formula; symmetry; system; method; average Al–N bond length over 4 bonds to the defect Al [angstrom]
β-silicon nitride; P6₃/m, No. 176; Al substituting for Si (Al(Si)), q = -1, point group Cs; PBEsol at r2SCAN's lattice; 1.829